DFT results

- monoclinic Bi6CoO8(SO4)2 [C2]: r2SCAN+U P_s 39.5 μC cm⁻², ferroelectric switching barrier (upper bound) 38.6 meV/atom